With rev-vdW-DF2, we obtain for the band of the O-H stretch of OH bonded to Si (one mode per cell) at the reacting site after the step H2O(g) → OH* + H* (at the two atoms of one dimer (bare Si and bare Ge)) on clean Si(001)-2×1 (2.4 nm² cell) (remark: not checked against measurements; the product may have lower forms) an absolute IR intensity A per cell (E-field perpendicular to the surface) of 12 km/mol. Calculations on the band of the Si-O stretch of O bonded to Hf and Si (mixed with the O-C stretch of CH2 bonded to C and O; one mode per cell) at the reacting site after the step O-H* + Hf(OEt)4 → O-Hf(OEt)3* + EtOH on α-cristobalite SiO2(101) slab bearing 4.9 single silanols (≡Si-OH) per square nanometer of surface (computational cell 1.6 nm² in area) with r²SCAN+rVV10 (remark: not checked against measurements; the product may have lower forms) yield an absolute IR intensity A per cell (E-field perpendicular to the surface) of 270 km/mol.